Q: What does MACE-MPA-0+D3(BJ) (machine-learned potential) give for BaTa2As2O11 [R-3m, rhombohedral]?
A: The formation energy per atom is -2.42 eV atom⁻¹.

Q: What does optB88-vdW give for the (010) surface of Nb3W3Mo2 [Immm] (9.0 Å film)?
A: The E_vac − E_F is 4.25 eV.

Q: What does optB88-vdW give for a (10-10)-oriented film of La2PdAl6 (about 10 Å thick (on the ordered crystal's own axes), with In for the outermost Al)?
A: The calculated E_g is 0.00 eV.

Task: estimate the HSE result for a two-dimensional structure of silicon carbide.
Answer: calculated largest gap near E_F 3.390 eV and calculated energy of the lowest unoccupied state relative to the highest occupied state 3.390 eV

Q: What does SOGGA give for Mg4Au3As [R-3m, rhombohedral]?
A: The density of states within about 0.4 eV of the Fermi energy is 0.278 states/eV per atom.

Q: What does vdW-DF-cx give for TiMo3Se5Te3 [P1, triclinic]?
A: The density of states within about 0.4 eV of the Fermi energy is 0.388 states/eV per atom.

Q: What does r2SCAN+SOC give for a (10-10)-oriented YScIr surface [P-62m, hexagonal] (6.1 Å film)?
A: The density of states within about 0.2 eV of the Fermi energy is 1.100 states/eV per atom.

Q: What does HSE give for ordered Na0.125Li0.875O [Imm2, orthorhombic]?
A: The ΔH_mix relative to LiO (P42/mnm) and NaO (P42/mnm) is 16.84 meV/atom.

Task: estimate the r²SCAN result for W4Mo2C3 [Cm, monoclinic].
Answer: formation energy per atom -0.08 eV atom⁻¹

Q: What does GGA-PBEsol give for Se substituting for As in Ba2ZnAsSb [P21/m] (12.5% Se) (remark: doubtful)?
A: The total spin moment per cell is 0.477 μB and the largest local spin magnetic moment μ_spin is 0.013 μB.

Task: estimate the HSE result for Ta substituting for Sc in rock-salt ScSe [Fm-3m] (1 in 16).
Answer: density of states within about 0.4 eV of the Fermi energy 0.475 states/eV per atom

Q: What does GGA-PBEsol give for a (110)-oriented ordered Mg0.2Zn0.8Rh surface [P4/mmm, tetragonal] (4.2 Å film)?
A: The γ_surf is 1.87 J m-2.

Task: estimate the GGA-PBEsol result for the (100) surface of Fe2NiB [Pnma] (7.9 Å film).
Answer: density of states within about 0.2 eV of the Fermi energy 0.879 states/eV per atom, spin polarisation in the vicinity of the Fermi level -40.05 % and largest local spin magnetic moment μ_spin 2.481 μB

Q: What does GGA-PBEsol give for NaGdSe2 [R-3m]?
A: The largest local spin magnetic moment μ_spin is 6.936 μB.

Q: What does rMS-RPBEl give for ordered Ge2.75Si0.25C [Pm, monoclinic]?
A: The calculated energy of the lowest unoccupied state relative to the highest occupied state is 0.018 eV.

Task: estimate the HSE result for RbPd2F5 [Imma, orthorhombic] (remark: doubtful: the run may have ended in a false, metastable or unconverged electronic or spin state).
Answer: density of states within about 0.4 eV of the Fermi energy 0.245 states/eV per atom

Q: What does HSE give for a (001)-oriented Ag2Te3 surface [Immm, orthorhombic] (14.9 Å film)?
A: The E_vac − E_F is 5.13 eV.

Task: estimate the optB86b-vdW result for Ca3AuIn3Si2 [P-62m] (remark: doubtful: it includes the strain energy of another functional's geometry).
Answer: formation energy per atom -0.54 eV atom⁻¹

Task: estimate the HSE result for a (010)-oriented ZrNb2C3 surface [Immm, orthorhombic] (9.0 Å film).
Answer: calculated E_g 0.00 eV

Task: estimate the HSE result for the (001) surface of Ag2Al [P4/nmm] (12.0 Å film).
Answer: calculated E_g 0.00 eV

Task: estimate the GGA-PBEsol result for the point defect Al_Zn in CsAuZnSe2 [Cmme, orthorhombic] (12.5% Al).
Answer: calculated largest gap near E_F 1.603 eV and calculated energy of the lowest unoccupied state relative to the highest occupied state 0.000 eV

Q: What does HSE give for a (110)-oriented BaCaZnAs2 surface [Cmc21, orthorhombic] (16.7 Å film)?
A: The valence band maximum below the vacuum level is 3.10 eV.

Q: What does r2SCAN+D4 give for a neutral Ga-on-Al antisite (site 2 of 3) in Ga5Al3AsSb7 [Pmm2] (32-atom cell)?
A: The calculated largest gap near E_F is 0.589 eV and the calculated energy of the lowest unoccupied state relative to the highest occupied state is 0.589 eV.

Task: estimate the r²SCAN result for the point defect V_Zn[0] (site 2 of 4) in ordered ZnS0.25Se0.75 [Cm, monoclinic] (32-atom cell, from the pure elements).
Answer: ΔE_f 3.86 eV